wurtzite aluminum nitride (space group P63mc), O_N–Sc_Al center, charge 0, spin 1/2, about C1 symmetry, nucleus: Sc with 3 N at 2.02 to 2.13 Å and 1 O at 2.14 Å, part of the defect and with the most spin
functional: HSE06
remark: transition-metal guests' couplings missed their lab check; the orbital term is left out, and may be large
principal ⁴⁵Sc hyperfine value (smallest in size): 51.4 MHz
principal ⁴⁵Sc hyperfine value (middle in size): 66.5 MHz
principal ⁴⁵Sc hyperfine value (largest in size): 169 MHz
core-polarization part of the isotropic ⁴⁵Sc hyperfine coupling: -50.1 MHz

ordered Hf0.5Zr0.5O2 (space group Pc), La_Zr–Sc_Hf center, polar orthorhombic phase, Hf and Zr in alternate (001) planes, charge -1, spin 1/2, about C1 symmetry, nucleus: Sc with 7 O at 2.03 to 2.40 Å, part of the defect, 2.09 Å from the atom with the most spin
functional: HSE06
remark: transition-metal guests' couplings missed their lab check; this charge is never the stable one
principal ⁴⁵Sc hyperfine value (smallest in size): -14.3 MHz
principal ⁴⁵Sc hyperfine value (middle in size): -17.2 MHz
principal ⁴⁵Sc hyperfine value (largest in size): -18.4 MHz
core-polarization part of the isotropic ⁴⁵Sc hyperfine coupling: 1.41 MHz

4H-silicon carbide, Be_Si–Sc_Si center, 4H polytype, charge -2, spin 1/2, on the hexagonal site of Si and the quasi-cubic site of Si, about Cs symmetry, nucleus: Sc with 5 C at 2.10 to 2.79 Å, part of the defect, 2.11 Å from the atom with the most spin
functional: HSE06
remark: transition-metal guests' couplings missed their lab check
principal ⁴⁵Sc hyperfine value (smallest in size): 64.3 MHz
principal ⁴⁵Sc hyperfine value (middle in size): 67.3 MHz
principal ⁴⁵Sc hyperfine value (largest in size): 162 MHz
core-polarization part of the isotropic ⁴⁵Sc hyperfine coupling: -15.1 MHz